Calculated properties

Task: estimate the HSE06 result for an N atom (bonded to 3 Si at 1.69 to 1.83 Å; 2.6 Å from the defect's centre; 5.1 Å into the amorphous Si3N4 from the interface at the metal face (0001) of Al0.25Ga0.75N) at an N dangling bond (backed by two Si) (charge 0; spin moment 1 μB; 3.3 Å into the amorphous Si3N4 from the interface at the metal face (0001) of Al0.25Ga0.75N) in a stack of Al₀.₂₅Ga₀.₇₅N with Si₃N₄ films on its polar faces (remark: one small model of the interface).
Answer: intrinsic-atomic-orbital (IAO) charge of N (ground state) -1.08 e

Q: What does HSE06 give for an N atom (bonded to 1 H at 1.01 Å and 2 Si at 1.69 Å; 1.5 Å into the amorphous Si3N4 from the interface) in a stack of Si₃N₄/GaN(11̄00) stack (remark: one small model of the interface)?
A: The intrinsic-atomic-orbital (IAO) charge of N (ground state) is -1.03 e.

Task: estimate the HSE06 result for an N atom (bonded to 4 Ga at 1.94 to 1.96 Å; 6.2 Å into the GaN from the interface) in a stack of SiO2 on GaN(1-100) (remark: one small model of the interface).
Answer: intrinsic-atomic-orbital (IAO) charge of N (ground state) -0.85 e